rev-vdW-DF2//r2SCAN+rVV10 run on amorphous HfO2 with 6.7 OH per nm², reaction O-H* + Ti(NMe2)4 → O-Ti(NMe2)3* + HNMe2 (Ti(NMe2)4 = tetrakis(dimethylamido)titanium), 1.19 nm² cell (remark: r2SCAN+rVV10 missed its lab check on barriers; one patch of a glass that a learned potential made; other bonds change too) finished: transition-state energy (relative to the separated reactants) = -1.29 eV
r2SCAN+rVV10 run on Cu(111) (clean surface), reaction HfCp2Cl2 → Hf(C5H5)2Cl* + Cl* (HfCp2Cl2 = dichlorobis(cyclopentadienyl)hafnium) at a full inhibitor layer of aniline (bound by aniline → C6H6N* + ½ H2; 5.4 per nm²), less one molecule per cell,, 1.48 nm² supercell (remark: not checked against measurements; a surface atom is drawn up, over an unknown barrier; from a constrained structure, not a true saddle) finished: transition-state energy (relative to the separated reactants) = 2.13 eV, activation barrier (from the adsorbed state) = 2.79 eV, shift of the transition-state energy by the inhibitor (inhibited less uninhibited surface, each at its best site) = 2.84 eV
rev-vdW-DF2//r2SCAN+rVV10 run on amorphous Al2O3 with 7.2 OH per nm², reaction [C6H5N]H* + Hf(NMe2)4 → [C6H5N]Hf(NMe2)3* + HNMe2 (Hf(NMe2)4 = tetrakis(dimethylamido)hafnium) at a full inhibitor layer of aniline (bound by aniline + OH* → C6H6N* + H2O; 4.5 per nm²), 1.11 nm² cell (remark: not checked against measurements; from a constrained structure, not a true saddle; one patch of a glass that a learned potential made; the slab has a lower form) finished: transition-state energy (relative to the separated reactants) = 4.68 eV, activation barrier (from the adsorbed state) = 5.30 eV
HSE06-D3(BJ)//r2SCAN+rVV10 run on amorphous SiO₂ with 4.1 OH/nm², reaction O-H* + Si2Cl6 → O-Si(SiCl3)Cl2* + HCl at a full inhibitor layer of (dimethylamino)trimethylsilane (bound by SiMe3(NMe2) + H* → SiC3H9* + C2H7N; 2.8 per nm²), less one molecule per cell,, 1.45 nm² supercell (remark: not checked against measurements; one patch of a glass that a learned potential made; the slab has a lower form) finished: transition-state energy (relative to the separated reactants) = 0.66 eV, activation barrier (from the adsorbed state) = 1.35 eV, shift of the transition-state energy by the inhibitor (inhibited less uninhibited surface, each at its best site) = 0.71 eV, reaction energy (from the separated reactants to the adsorbed products) = -0.27 eV, reaction energy (from the separated reactants to the separated products) = 0.01 eV
optB88-vdW//r2SCAN+rVV10 run on a-Si₃N₄ with an areal density of 4.3 per nm² for NH₂ and 4.3 per nm² for NH, reaction N-H* + MoO2Cl2 → N-MoO2Cl* + HCl at a full inhibitor layer of CF3COOH (bound by CF3COOH + NH2* → C2O2F3* + NH3; 3.4 per nm²), less one molecule per cell,, 1.16 nm² supercell (remark: not checked against measurements; its edge-sharing tetrahedra may be unusually reactive; one patch of a glass that a learned potential made; the slab has a lower form) finished: transition-state energy (relative to the separated reactants) = 0.12 eV, activation barrier (from the adsorbed state) = 1.13 eV, reaction energy (from the separated reactants to the adsorbed products) = 0.10 eV, reaction energy (from the separated reactants to the separated products) = 0.20 eV
rev-vdW-DF2//r2SCAN+rVV10 run on W(110) (clean surface), reaction HfCp(OMe)3 → Hf(C5H5)(OMe)2* + OMe* (HfCp(OMe)3 = (cyclopentadienyl)trimethoxohafnium) at a full inhibitor layer of acetylacetone (enol) (bound by Hacac → C5H7O2* + ½ H2; 2.7 per nm²), 1.48 nm² supercell (remark: not checked against measurements) finished: transition-state energy (relative to the separated reactants) = 2.00 eV, activation barrier (from the adsorbed state) = 2.54 eV, shift of the transition-state energy by the inhibitor (inhibited less uninhibited surface, each at its best site) = 4.77 eV, reaction energy (from the separated reactants to the adsorbed products) = 0.69 eV
optB88-vdW//r2SCAN+rVV10 run on bare Mo(110), reaction Hf(NMe2)4 → C8H23HfN4* + H* (by C-H scission; Hf(NMe2)4 = tetrakis(dimethylamido)hafnium) at a full inhibitor layer of acetylacetone (enol) (bound by Hacac → C5H7O2* + ½ H2; 3.3 per nm²), 1.54 nm² cell (remark: not checked against measurements) finished: transition-state energy (relative to the separated reactants) = 1.41 eV, activation barrier (from the adsorbed state) = 2.35 eV, shift of the transition-state energy by the inhibitor (inhibited less uninhibited surface, each at its best site) = 4.19 eV
r2SCAN+rVV10 run on wurtzite CoO(0001) with 5.7 bridging OH per nm² (a model of native cobalt oxide), reaction [C4H9S]* + MoCl5 → Cl* + [C4H9S]MoCl4 at a full inhibitor layer of butanethiol (bound by BuSH + OH* → C4H9S* + H2O; 5.7 per nm²), less one molecule per cell,, 1.40 nm² supercell (remark: not checked against measurements; from a constrained structure, not a true saddle; its electronic state is in doubt; the top may be a constrained point on the way into the layer) finished: transition-state energy (relative to the separated reactants) = -0.04 eV